Calculated properties

Pd4NiIr (No. 38); MS-PBEl (remark: doubtful: it includes the strain energy of another functional's geometry); energy relative to the composition-weighted average of IrNi5 and IrPd5 in their Amm2 forms: -19.90 meV/atom